AsB3O6 in C2, +3% uniaxial strain along [001], other dimensions held | DFT-r2SCAN | directional harmonic mean hole mass ⟨1/m_h*⟩⁻¹: 3.363 m₀ | energy relative to the unstrained structure: 4.907 meV per atom | uniaxial tensile stress (negative in compression): 5.180 GPa
monoclinic hafnium(IV) oxide, -2.25% (001) biaxial strain, out-of-plane dimension fixed | DFT-r2SCAN (remark: doubtful) | directional harmonic mean hole mass ⟨1/m_h*⟩⁻¹: 3.606 m₀ | energy relative to the unstrained structure: 22.93 meV per atom